Computed values

When the removal of one surface atom as SiF(g) on 4H-SiC(112̄0) dosed from the pristine state to 0.9 adsorbed HF per nm² (surface area of 1.07 nm² per cell) is calculated with rev-vdW-DF2//r2SCAN+rVV10 (remark: not checked against measurements; an upper bound), the removal energy at the easiest site found, with any ligands taken from the surface is 8.43 eV.